TiHfCN (P4/mmm), -1% biaxial strain in the (001) plane by MS2 → atomic volume 10.7 A^3/atom
CdMnO6Ti2 (R3), strained +1.2% in shear between [11-20] and [0001] by SevenNet-0 (machine-learned potential) → elastic strain energy 0.173 meV/atom, shear stress 0.398 GPa
ordered PbZr0.5Ti0.5O3 (Pmm2), -1.5% biaxial strain parallel to (001) by GGA-PBEsol → longest O–neighbour distance in the first coordination sphere 2.086 Å, strain along the (001) plane normal 2.977 %
AlIn2N3 (Immm), in the unit cell of Sc2AlN3 by PET-MAD-S 1.6 (machine-learned potential) → B_0 303 GPa
C4LaZr (C2/m) by SevenNet-0 (machine-learned potential) (remark: doubtful: it relaxed to a cell whose proportions differ from the given one's by over 8%) → G_H 40.36 GPa, E_VRH 109.3 GPa, Hill-averaged Poisson ratio 0.354, longitudinal sound speed in the polycrystalline material 5.681 km/s, speed of sound (shear waves, polycrystal) 2.698 km/s, θ_D from elastic constants 376.0 K
ordered Hf0.5Zr0.5MoSi (Pmc21), +1.6% biaxial strain parallel to (001) by r²SCAN → calculated VBM–CBM gap 0.00 eV
KLaBiTaO6 (P4mm) by MACE-MPA-0 (machine-learned potential) → atomic volume 17.3 A^3/atom
ordered In0.5Al0.5AsN2 (P3m1) by PET-OMAD-S (machine-learned potential) → single-crystal elastic constant C11 166.7 GPa, single-crystal elastic constant C12 164.4 GPa, single-crystal elastic constant C13 78.74 GPa, single-crystal elastic constant C33 182.0 GPa, single-crystal elastic constant C44 38.25 GPa